According to HSE06 on r2SCAN geometries, a Zn atom (bonded to 4 O; 2.52 Å from the defect) at interstitial H (charge +1; as a hydroxyl; nearest metals Ga at 2.3 Å, Zn at 2.5 Å, In at 2.6 Å, Ga at 3.0 Å and In at 3.2 Å) in a-InGaZnO (In:Ga:Zn = 2:3:1) (remark: such values missed their lab check; a learned potential made the glass) has a C_Q (e²qQ/h) of ⁶⁷Zn of 17.0 MHz.

At the r²SCAN level, a Zn atom (bonded to 4 O; to 5 O without the defect; 3.22 Å from the defect) at an O vacancy (charge 0; the missing O was bonded to 1 Ga and 3 Zn; nearest metals Zn at 1.4 Å, Zn at 1.8 Å, Zn at 1.8 Å, Ga at 3.2 Å and Zn at 3.2 Å) in amorphous GaZnO_x (Ga/Zn = 1/2) (remark: such values missed their lab check; a learned potential made the glass; includes a lasting rearrangement of the glass) shows a C_Q (e²qQ/h) of ⁶⁷Zn of 37.2 MHz and a ηQ of 0.42.

According to HSE06 on r2SCAN geometries, a Zn atom (bonded to 4 O; 2.69 Å from the defect) at an O vacancy (charge 0; the missing O was bonded to 1 In and 3 Zn; nearest metals In at 2.1 Å, Zn at 2.2 Å, Zn at 2.5 Å, Zn at 2.7 Å and Zn at 3.1 Å) in amorphous InZnO_x (In/Zn = 1/5) (remark: such values missed their lab check; a learned potential made the glass; it may ionize in a larger cell) has a C_Q (e²qQ/h) of ⁶⁷Zn of -36.9 MHz.

According to r²SCAN, a Zn atom (bonded to 4 O at 1.93 to 2.09 Å) in amorphous GaZnO_x (Ga/Zn = 5/1) (no defects, quench #7) (remark: such values missed their lab check; a learned potential made the glass) has a C_Q (e²qQ/h) of ⁶⁷Zn of 23.1 MHz and a ηQ of 0.39.

At the LAK on r2SCAN geometries level, a Zn atom (bonded to 5 O; 3.38 Å from the defect) at an O vacancy holding one H (charge +1; as H on metal; the missing O was bonded to 1 In and 2 Zn; nearest metals Zn at 1.8 Å, In at 2.0 Å, Zn at 2.6 Å, Zn at 3.4 Å and Zn at 3.4 Å) in a-InGaZnO (In:Ga:Zn = 2:1:3) (remark: such values missed their lab check; a learned potential made the glass) shows a C_Q (e²qQ/h) of ⁶⁷Zn of 7.3 MHz.

According to LAK on r2SCAN geometries, a Zn atom (bonded to 4 O; 3.34 Å from the defect) at interstitial H (charge +1; as a hydroxyl; nearest metals Ga at 2.4 Å, Zn at 2.5 Å, Ga at 2.5 Å, Ga at 2.6 Å and Zn at 3.3 Å) in amorphous GaZnO_x (Ga/Zn = 2/1) (remark: such values missed their lab check; a learned potential made the glass; the sign means little, as η is near 1) has a C_Q (e²qQ/h) of ⁶⁷Zn of -19.3 MHz.

At the r²SCAN level, a Zn atom (neighbours O at 1.96, 1.96 and 1.98 Å; H at 1.62 Å; nearest metal Zn at 2.69 Å; 1.62 Å from the defect) at an O vacancy holding one H (charge +1; as H on metal; the missing O was bonded to 3 In and 1 Zn; nearest metals Zn at 1.9 Å, In at 2.1 Å, In at 2.2 Å, In at 2.8 Å and Zn at 3.0 Å) in a-InGaZnO (In:Ga:Zn = 5:1:3) (remark: such values missed their lab check; a learned potential made the glass; the sign means little, as η is near 1) shows a C_Q (e²qQ/h) of ⁶⁷Zn of 12.1 MHz and a ηQ of 0.92.

At the r²SCAN level, a Zn atom (bonded to 5 O at 1.93 to 2.34 Å) in amorphous InZnO_x (In/Zn = 2/1) (no defects, quench #6) (remark: such values missed their lab check; a learned potential made the glass) shows a C_Q (e²qQ/h) of ⁶⁷Zn of -19.9 MHz and a ηQ of 0.77.

At the LAK on r2SCAN geometries level, a Zn atom (bonded to 4 O; 3.72 Å from the defect) at interstitial H (charge -1; as a hydroxyl; nearest metals Ga at 2.4 Å, Ga at 2.5 Å, Ga at 2.6 Å, Ga at 3.0 Å and In at 3.1 Å) in a-InGaZnO (In:Ga:Zn = 1:4:1) (remark: such values missed their lab check; a learned potential made the glass; metals trap two of the electrons, and in HSE06 such forms are almost never as stable as charge +1) shows a C_Q (e²qQ/h) of ⁶⁷Zn of 26.4 MHz.

According to r²SCAN, a Zn atom (bonded to 3 O and 1 H; to 5 O without the defect; 1.74 Å from the defect) at an O vacancy with one H 3.5 Å away (charge -1; as H on metal; the missing O was bonded to 1 In and 3 Zn; the metals nearest to the vacant site are Zn at 1.5 Å, Zn at 2.0 Å, Zn at 2.1 Å, In at 2.1 Å and In at 3.5 Å) in amorphous InZnO_x (In/Zn = 1/3) (remark: such values missed their lab check; a learned potential made the glass; it may ionize in a larger cell; metals trap two of the electrons, and in HSE06 such forms are almost never as stable as charge +1) has a C_Q (e²qQ/h) of ⁶⁷Zn of -15.5 MHz and a ηQ of 0.88.

According to LAK on r2SCAN geometries, a Zn atom (bonded to 4 O; 2.69 Å from the defect) at interstitial H (charge -1; as a hydroxyl; nearest metals Zn at 2.4 Å, Zn at 2.6 Å, Zn at 2.7 Å, Zn at 2.7 Å and Zn at 2.7 Å) in amorphous GaZnO_x (Ga/Zn = 1/5) (remark: such values missed their lab check; a learned potential made the glass; metals trap two of the electrons, and in HSE06 such forms are almost never as stable as charge +1; includes a lasting rearrangement of the glass; the sign means little, as η is near 1) has a C_Q (e²qQ/h) of ⁶⁷Zn of 30.4 MHz.

At the HSE06 on r2SCAN geometries level, a Zn atom (bonded to 3 O; to 4 O without the defect; 3.92 Å from the defect) at an O vacancy holding one H (charge -1; as H on metal; the missing O was bonded to 3 Zn; nearest metals Zn at 1.7 Å, Zn at 1.7 Å, Zn at 2.8 Å, Zn at 3.1 Å and In at 3.1 Å) in amorphous InZnO_x (In/Zn = 1/2) (remark: such values missed their lab check; a learned potential made the glass; it may ionize in a larger cell; metals trap two of the electrons, and in HSE06 such forms are almost never as stable as charge +1; includes a lasting rearrangement of the glass) shows a C_Q (e²qQ/h) of ⁶⁷Zn of 51.4 MHz.

According to HSE06 on r2SCAN geometries, a Zn atom (bonded to 4 O; 3.71 Å from the defect) at an O vacancy (charge +2; the missing O was bonded to 2 Ga and 1 Zn; nearest metals Ga at 3.0 Å, Zn at 3.0 Å, Ga at 3.0 Å, Ga at 3.0 Å and Ga at 3.7 Å) in amorphous GaZnO_x (Ga/Zn = 1/1) (remark: such values missed their lab check; a learned potential made the glass; includes a lasting rearrangement of the glass) has a C_Q (e²qQ/h) of ⁶⁷Zn of 17.9 MHz.

According to r²SCAN, a Zn atom (bonded to 4 O; 2.65 Å from the defect) at an O vacancy with one H 3.1 Å away (charge -1; as H on metal; the missing O was bonded to 1 Ga and 2 Zn; the metals nearest to the vacant site are Zn at 1.6 Å, Ga at 1.6 Å, Zn at 2.2 Å, Zn at 2.6 Å and In at 3.3 Å) in a-InGaZnO (In:Ga:Zn = 2:1:1) (remark: such values missed their lab check; a learned potential made the glass; the structure isn't a minimum in HSE06; it may ionize in a larger cell; metals trap two of the electrons, and in HSE06 such forms are almost never as stable as charge +1) has a C_Q (e²qQ/h) of ⁶⁷Zn of 39.8 MHz and a ηQ of 0.70.

At the r²SCAN level, a Zn atom (bonded to 6 O at 2.08 to 2.46 Å) in a-InGaZnO (In:Ga:Zn = 1:3:6) (no defects, quench #6) (remark: such values missed their lab check; a learned potential made the glass) shows a C_Q (e²qQ/h) of ⁶⁷Zn of -14.4 MHz and a ηQ of 0.40.

At the r²SCAN level, a Zn atom (with a share of the trapped electrons; neighbours O at 1.95, 2.00 and 2.09 Å; nearest metal Zn at 2.59 Å; 4.69 Å from the defect) at interstitial H (charge -1; as a hydroxyl; nearest metals Zn at 2.3 Å, Zn at 2.5 Å, Zn at 2.5 Å, Zn at 2.6 Å and Ga at 2.9 Å) in amorphous In-Ga-Zn oxide (In:Ga:Zn = 1:1:4) (remark: such values missed their lab check; a learned potential made the glass; it may ionize in a larger cell; metals trap two of the electrons, and in HSE06 such forms are almost never as stable as charge +1; includes a lasting rearrangement of the glass) shows a C_Q (e²qQ/h) of ⁶⁷Zn of 19.8 MHz and a ηQ of 0.86.

At the LAK on r2SCAN geometries level, a Zn atom (bonded to 4 O; 2.49 Å from the defect) at interstitial H (charge +1; as a hydroxyl; nearest metals Zn at 2.5 Å, Ga at 2.5 Å, Zn at 2.5 Å, In at 2.7 Å and In at 2.7 Å) in a-InGaZnO (In:Ga:Zn = 2:1:2) (remark: such values missed their lab check; a learned potential made the glass; includes a lasting rearrangement of the glass) shows a C_Q (e²qQ/h) of ⁶⁷Zn of 24.2 MHz.

At the HSE06 on r2SCAN geometries level, a Zn atom (bonded to 4 O; 3.88 Å from the defect) at an O vacancy holding two H (charge 0; as two H on metals; the missing O was bonded to 3 In and 1 Zn; nearest metals Zn at 1.9 Å, In at 2.1 Å, In at 2.2 Å, In at 2.8 Å and In at 3.0 Å) in amorphous InZnO_x (In/Zn = 1/1) (remark: such values missed their lab check; a learned potential made the glass) shows a C_Q (e²qQ/h) of ⁶⁷Zn of 12.8 MHz.